First-principles data

At the DD-r2SCANH with spin-orbit coupling level, AgMg$_{2}$GaSe$_{4}$ (#121) shows an E$_{g}$^dir − E$_{g}$ (DD-r2SCANH) of 0.00 eV.

According to DD-r2SCANH with spin-orbit coupling, La$_{3}$InSe$_{6}$ (#36) has an E$_{g}$^dir − E$_{g}$ (DD-r2SCANH) of 0.13 eV.

According to DD-r2SCANH with spin-orbit coupling, Sr3MoO6 (R-3) has an E$_{g}$^dir − E$_{g}$ (DD-r2SCANH) of 0.00 eV.

At the DD-r2SCANH level, Ca3(PO4)2 (R-3m) shows an E$_{g}$^dir − E$_{g}$ (DD-r2SCANH) of 0.00 eV.

At the DD-r2SCANH with spin-orbit coupling level, Ba3Lu2O5Cl2 (I4/mmm) shows an E$_{g}$^dir − E$_{g}$ (DD-r2SCANH) of 0.00 eV.

At the DD-r2SCANH with spin-orbit coupling level, ZnAlAsS (R3m) shows an E$_{g}$^dir − E$_{g}$ (DD-r2SCANH) of 0.00 eV.